Computed values

the reaction Mo(HI)N* → MoN* + HI* on Mo/N-terminated β-Mo2N(001) by rev-vdW-DF2 -> Mo-I distance in the transition state (breaking bond) 3.29 Å, magnitude of the transition state's imaginary frequency (rigid slab) 48 cm-1, net Bader charge on the adsorbate in the transition state -0.65 e, zero-point correction to the forward barrier -0.03 eV